Simulation summary

formula & space group & case & experiment & functional & result \\
\hline
dhcp La & P63/mmc & - & bulk modulus 24.3 GPa (300 K) & r2SCAN+rVV10 & bulk elastic modulus 23 GPa \\
La$_2$Rh$_2$Zn & C2/c, #15 & - & - & r²SCAN & ρ 8.29 g/cm^3; energy relative to competing phases 22 meV per atom; E$_{coh}$ 4.77 eV/atom; total DOS at the Fermi energy 0.51 per eV per atom \\
SbTe$_2$ & P2$_1$/m, #11 & - & - & r2SCAN+D4 & ρ 5.87 g/cm^3; energy relative to competing phases 53 meV per atom; total DOS at the Fermi energy 0.03 per eV per atom \\
KNa$_3$WO$_5$ (001) & C2/m, #12 & - & - & r²SCAN & ionisation energy 4.09 eV \\
Ag2CdGeS4 & Pmn21 & temperature: 900, phases: crystal & - & r2SCAN+rVV10 & mean atomic volume of the crystalline phase from first-principles MD at 900 K 23.09 A^3/atom \\
hexagonal BaTcO$_3$ & - & - & - & r²SCAN & enthalpy of formation -2.43 eV/atom \\
PdAl & P213 & (100) surface & - & r²SCAN & work function 4.37 eV \\
BaMo(PO$_4$)$_2$ & P$\bar{1}$, #2 & - & - & r2SCAN+U & total magnetic moment per atom 0.00 μ_B/atom \\
SrZrGe$_2$O$_7$ & C2, #5 & - & - & HSE06 & computed minimum direct band gap 5.84 eV \\
ZrW$_2$O$_8$ & P$\bar{3}$m1, #164 & - & ZrW2O8 (cubic, ordered, P213): density 5.0345 g/cm³ (0.3 K) & optB86b-vdW & ρ 5.49 g/cm^3; energy relative to competing phases 73 meV per atom \\
Sr4CaO5 & R-3m & - & - & r²SCAN & ρ 4.75 g/cm^3; energy relative to competing phases 18 meV per atom; E$_{coh}$ 5.34 eV/atom \\
CaSnTe$_2$ & R$\bar{3}$m, #166 & elements: metals & - & r²SCAN & formation energy E$_f$ of the most favorable swap defect between two different elements -0.30 eV \\
SrRu2B2 & I4/mmm & (001) surface & - & r²SCAN & surface energy per unit area 1.03 J m⁻² \\
Ag2CuPTe4 & I-4 & (110) surface & - & r2SCAN+rVV10 & surface energy per unit area 0.43 J m⁻² \\
CaMn$_3$(P$_2$O$_7$)$_2$ & P2$_1$/c, #14 & - & - & r²SCAN & ρ 3.53 g/cm^3; energy relative to competing phases 9 meV per atom; E$_{coh}$ 5.46 eV/atom \\
ZnSO$_4$ & I$\bar{4}$, #82 & - & ZnSO4 (Pnma): density 3.8 g/cm³ & HSE06 & computed minimum direct band gap 7.09 eV; ρ 2.82 g/cm^3; energy relative to competing phases -66 meV per atom \\